SbNiO3 (space group R3), neutral Sb vacancy (site 2 of 2), 40-atom cell | DFT-HSE06 | computed largest E_g near the Fermi energy 1.964 eV | computed gap between the highest occupied and lowest unoccupied levels 0.000 eV